Simulation summary

PET-OMAD-S (machine-learned potential) run on In2Al7Ni6 in R3, +2.4% axial strain in the [1-100] direction finished: E_strain = 4.556 meV/atom, uniaxial stress (+ tensile, − compressive) = 4.233 GPa
GFN1-xTB (tight binding) run on hexagonal InN, [0001] axis strained by -1.5%, remaining dimensions unchanged finished: E_strain = 1.625 meV/atom, uniaxial stress (+ tensile, − compressive) = -2.016 GPa
DFT (LDA) run on HgLiP in F-43m, biaxially strained by +1% in the (111) plane finished: E_strain = 1.442 meV/atom, average in-plane stress (tensile positive) = 1.319 GPa
rigid-ion Morse (force field) run on SnSiO4 in Cmmm, -1% axial strain in the [001] direction finished: E_strain = 0.982 meV/atom, uniaxial stress (+ tensile, − compressive) = -3.150 GPa
DFT-PBEsol run on AlGa2N3 in Immm, [100] axis strained by -3%, remaining dimensions unchanged finished: E_strain = 14.15 meV/atom, uniaxial stress (+ tensile, − compressive) = -17.15 GPa
GFN1-xTB (tight binding) run on Al2In5P2As5 in R3m, +2% axial strain in the [0001] direction finished: E_strain = 2.120 meV/atom, uniaxial stress (+ tensile, − compressive) = 1.362 GPa
PET-OMat-S (machine-learned potential) run on B1 MgO, -2.4% axial strain in the [111] direction finished: E_strain = 5.572 meV/atom, uniaxial stress (+ tensile, − compressive) = -7.702 GPa
PET-OMat-S (machine-learned potential) run on Ti6GaPb in P-6m2, +1% uniaxial strain along [11-20] finished: E_strain = 0.197 meV/atom, uniaxial stress (+ tensile, − compressive) = -0.235 GPa
DFT-PBEsol run on Ga3B2NP4 in R3m, +2.25% shear strain between [0001] and [11-20] finished: E_strain = 1.479 meV/atom, shear stress = 1.426 GPa
DFT-PBE run on CoFe5B6 in Amm2, +3.6% equibiaxial strain in (100), other strain components zero (remark: doubtful) finished: E_strain = 31.71 meV/atom
rigid-ion Morse (force field) run on ZnMg6O7 in R-3m, [11-20] axis strained by +2%, remaining dimensions unchanged finished: E_strain = 3.487 meV/atom, uniaxial stress (+ tensile, − compressive) = 5.768 GPa
PET-OMAD-S (machine-learned potential) run on SnGe2N4 in Imma, +2% equibiaxial strain in (001), other strain components zero finished: E_strain = 11.78 meV/atom, average in-plane stress (tensile positive) = 8.315 GPa